Computed values

GaAl2N3 [I4/mmm, tetragonal], -2.25% biaxial strain in the (100) plane, other dimensions held; DFT (LDA); me*: 0.49 m_0
YAlN2 [P3m1, trigonal], +1% biaxial strain in the (0001) plane; rSCAN; me*: 0.26 m_0
CuAu-ordered Ga2AsP [P-4m2]; DFT-r2SCAN; me*: 0.16 m_0
zinc-blende InP, -2.25% uniaxial strain along [001], other dimensions held; DFT-PBE; me*: 0.06 m_0; vs experimental value: unstrained InP (cubic, F-43m): electron mass 0.08 m_e
chalcopyrite-type LiPN2, +2% uniaxial strain along [100]; DFT-r2SCAN; me*: 0.46 m_0
GeSiC2 [P-6m2], -2% uniaxial strain along [1-100]; DFT (LDA); me*: 0.37 m_0
xenotime YPO4 [I41/amd]; DFT-PBE; me*: 1.64 m_0
CsNaS [P4/nmm, tetragonal], at 0.5 GPa; DFT-PBEsol; me*: 0.38 m_0
rock-salt NaI; DFT-r2SCAN; me*: 0.28 m_0
NaTlO2 [R-3m]; DFT-r2SCAN; me*: 0.26 m_0
antifluorite K2Te; GLLB-SC; me*: 0.37 m_0
delafossite CuRhO2 [R-3m, rhombohedral]; DFT-PBEsol; me*: 0.53 m_0